Calculated properties

compound & symmetry & case & theory & remark & result \\
\hline
rhombohedral Sr₄N₂BrI & No. 166 & neutral vacancy on the Sr sublattice (site 2 of 2), 32 atoms per supercell & LDA & doubtful: the moment doesn't fit the electron count, so bands are partly filled on this k-mesh & cell spin magnetic moment 1.788 μB; largest local magnetic moment (spin contribution) 0.515 μB \\
orthorhombic BaPbHf₂O₆ & No. 25 & N atom occupying an O lattice site (site 4 of 4), N doping level: 8.33% & PBEsol & - & cell spin magnetic moment 1 μB; largest local magnetic moment (spin contribution) 0.441 μB \\
monoclinic SrS₂ & No. 15 & P atom occupying a S lattice site, 1 in every 16 substituted & optPBE-vdW & - & cell spin magnetic moment 1 μB; largest local magnetic moment (spin contribution) 0.263 μB \\
2H-WTe₂ & No. 194 & Ti atom occupying a W lattice site, Ti doping level: 5.56% & r2SCAN & doubtful: the moment doesn't fit the electron count, so bands are partly filled on this k-mesh & cell spin magnetic moment 0.977 μB; largest local magnetic moment (spin contribution) 0.175 μB \\
tetragonal Ba₂YTaO₆ & No. 87 & Ca atom occupying an Y lattice site, 1 in every 4 substituted & mTASK & - & cell spin magnetic moment 1 μB; largest local magnetic moment (spin contribution) 0.066 μB \\
CdCN2 & R-3m & Mn substituting for Cd, 6.25% Mn & r2SCAN & - & cell spin magnetic moment 5 μB; largest local magnetic moment (spin contribution) 4.411 μB \\
KGdTe2 & R-3m & neutral Gd vacancy, 28-atom cell & DD-r2SCANH & - & cell spin magnetic moment 39 μB; largest local magnetic moment (spin contribution) 7.092 μB \\
orthorhombic GaAl₃PAs₃ & No. 38 & neutral Ga-on-P antisite, 64 atoms per supercell & WC & doubtful: the moment doesn't fit the electron count, so bands are partly filled on this k-mesh & cell spin magnetic moment 1.75 μB; largest local magnetic moment (spin contribution) 0.449 μB \\
NaCuZr2F11 & P-1 & neutral Zr interstitial, 30-atom cell & LDA+U & - & cell spin magnetic moment 0.000 μB; largest local magnetic moment (spin contribution) 0.000 μB \\
monoclinic Rb₂NaMnO₄ & No. 11 & N atom occupying an O lattice site (site 1 of 3), 1 in every 16 substituted & LDA & - & cell spin magnetic moment 7 μB; largest local magnetic moment (spin contribution) 1.660 μB \\
thortveitite-type Sc₂Ge₂O₇ & - & P atom occupying an O lattice site (site 2 of 3), 1 in every 21 substituted & r2SCAN+rVV10 & - & cell spin magnetic moment 1 μB; largest local magnetic moment (spin contribution) 0.387 μB \\
rhombohedral Ti₅Pt₅Ge₃Si₂ & No. 160 & Au atom occupying a Pt lattice site (site 2 of 5), Au doping level: 6.67% & PBEsol & doubtful & cell spin magnetic moment 0.995 μB; largest local magnetic moment (spin contribution) 0.166 μB \\
monoclinic ScVO₄ & No. 15 & Hf atom occupying a Sc lattice site, 1 in every 4 substituted & vdW-DF2 & - & cell spin magnetic moment 1 μB; largest local magnetic moment (spin contribution) 0.372 μB \\
matlockite-type EuOCl & - & neutral Eu self-interstitial, 24 atoms per supercell & HSE12 & - & cell spin magnetic moment 57 μB; largest local magnetic moment (spin contribution) 6.736 μB \\
rhombohedral LaFe₂Si & No. 160 & neutral vacancy on the Si sublattice, 32 atoms per supercell & MGGAC & doubtful & cell spin magnetic moment 32.08 μB \\
NiSnF6 & R-3 & Pt substituting for Sn, 1 in 4 & HLE17 & - & cell spin magnetic moment 8 μB; largest local magnetic moment (spin contribution) 1.748 μB \\
orthorhombic Mg₂PN₃ & No. 36 & Au atom occupying a P lattice site, Au doping level: 16.7% & EV93 & - & cell spin magnetic moment 1.998 μB; largest local magnetic moment (spin contribution) 0.474 μB \\
cubic MgZrF₆ & - & Ta atom occupying a Zr lattice site, 1 in every 4 substituted & PBEsol & - & cell spin magnetic moment 1 μB; largest local magnetic moment (spin contribution) 0.510 μB \\
hexagonal La₃AgSnSe₇ & No. 173 & As atom occupying a Se lattice site (site 2 of 3), 1 in every 14 substituted & PBEsol & doubtful & cell spin magnetic moment 0.332 μB; largest local magnetic moment (spin contribution) 0.079 μB \\
trigonal CsCdVCl₆ & No. 149 & neutral Cl self-interstitial, 27 atoms per supercell & r2SCAN+D3(BJ) & - & cell spin magnetic moment 5 μB; largest local magnetic moment (spin contribution) 1.748 μB \\
Na2PbI4 & Cmmm & Sb substituting for Pb, 1 in 4 & LDA & doubtful & cell spin magnetic moment 0.387 μB; largest local magnetic moment (spin contribution) 0.116 μB \\
C-type Y₂O₃ & - & Pd atom occupying an Y lattice site (site 1 of 2), 1 in every 16 substituted & optPBE-vdW & - & cell spin magnetic moment 0.999 μB; largest local magnetic moment (spin contribution) 0.560 μB \\
cubic Fr₂PdH₆ & No. 225 & neutral vacancy on the H sublattice, 36 atoms per supercell & r2SCAN & - & cell spin magnetic moment 1 μB \\
rock-salt SnSe & Fm-3m & Rh substituting for Sn, 1 in 27 & TASK & doubtful: the moment doesn't fit the electron count, so bands are partly filled on this k-mesh & cell spin magnetic moment 2.001 μB; largest local magnetic moment (spin contribution) 1.439 μB \\